DFT results

tetragonal intermetallic V₃Mo₂Rh (P4/mmm, #123) by GGA-PBEsol -> calculated energy gap 0.00 eV
orthorhombic intermetallic V₂Al (Cmcm, #63), 3 GPa by r²SCAN (remark: without LO-TO splitting) -> highest phonon wavenumber at q = 0 (without LO–TO splitting) 403 cm^-1